Simulation summary

Crystal & Symmetry & Case & Theory & Result & expt. \\
\hline
Ba2AuP & Fm-3m & - & DFT-HSE06 & theoretical minimum direct band gap 1.272 eV & - \\
MgHg3O4 & Cmcm & - & DFT-r2SCAN & theoretical minimum direct band gap 0.896 eV & - \\
CsScO2 & P4/nmm & - & DFT-HSE06 & theoretical minimum direct band gap 5.183 eV & - \\
Ga5AlP2As4 & R3 & +3.6% uniaxial strain along [1-100], other dimensions held & DFT (LDA) & theoretical minimum direct band gap 0.501 eV & - \\
HfTiSn2C4 & P3m1 & - & DFT-HSE06 & theoretical minimum direct band gap 2.068 eV & - \\
AlSiCN & P3m1 & +2.4% biaxial strain in the (0001) plane & r²SCAN50 & theoretical minimum direct band gap 7.860 eV & - \\
SrPdF$_{6}$ & No. 225 & - & r²SCAN+D3(BJ) & theoretical minimum direct band gap 2.713 eV & - \\
Li2GaAlSe4 & I-42m & - & DFT-HSE06 & theoretical minimum direct band gap 2.724 eV & - \\
K3TaS4 & I-43m & - & DFT-HSE06 & theoretical minimum direct band gap 3.511 eV & - \\
InBiO$_{4}$ & No. 65 & +1.5% biaxial strain in (001), no Poisson relaxation & DFT-HSE06 & theoretical minimum direct band gap 0.762 eV; strain energy E$_{s}$ 6.323 meV atom⁻¹; mean in-plane stress σ$_{∥}$ (positive = tensile) 4.751 GPa & - \\
ordered Cs1.5Rb0.5LiP & Pm & - & TASK & theoretical minimum direct band gap 2.721 eV & - \\
ordered In$_{0.5}$Ga$_{0.5}$P & No. 156 & - & SCAN & theoretical minimum direct band gap 0.941 eV & In0.5Ga0.5P (alloy, F-43m): band gap = 1.9 eV (298 K, direct, random alloy (disordered Ga/In)) \\